DFT results

| crystal | space group | system | functional | remark | result |
|---|---|---|---|---|---|
| Ti4MnIr | P4/mmm, tetragonal | Co incorporated on the Ir sublattice, 1 in 4 | PET-OMat-S (machine-learned potential) | - | energy of substitution 1.14 eV |
| NaAlPb2O6 | R3, rhombohedral | Pd incorporated on the Na sublattice, 1 in 4 | SCAN+rVV10 | doubtful: the moment doesn't fit the electron count, so bands are partly filled on this k-mesh | computed largest energy gap near the Fermi level 0.588 eV; computed highest occupied to lowest unoccupied eigenvalue gap 0.000 eV |